PET-OMat-S (machine-learned potential) run on (10-10)-oriented L11 NiCu surface (R-3m), film 5.0 angstroms in thickness finished: surface energy σ = 2.1 J/m^2